PtGe2/AlGaSb2 (001) Schottky junction | r2SCAN | interface energy 0.28 J/m²
VIr3/AlN (0001) Schottky junction | r2SCAN | interface energy 2.57 J/m²
NiSi/BAs (110) Schottky junction | r2SCAN | interface energy 0.53 J/m²
YC2/ZnS (110) Schottky junction | r2SCAN | interface energy -1.75 J/m²
Zr3Si2/AlAs (110) Schottky junction | r2SCAN | interface energy 0.92 J/m²
Cr/Ga2AsP (110) Schottky junction | r2SCAN | interface energy 1.58 J/m²
RhPb/N-terminated diamond (100) Schottky junction | r2SCAN | interface energy 3.98 J/m²
Tl/InP (100) Schottky junction | r2SCAN | interface energy 0.75 J/m²
W on BeTe(001) | r2SCAN | interface energy 2.37 J/m²
AgZn on c-BN(001) | r2SCAN | interface energy 4.63 J/m²
TaNi3/β-Ga2O3 (001) Schottky junction | r2SCAN | interface energy 1.84 J/m²
α-FeSi2/Si (100) Schottky junction, with segregated Ba | r2SCAN | interface energy 0.72 J/m²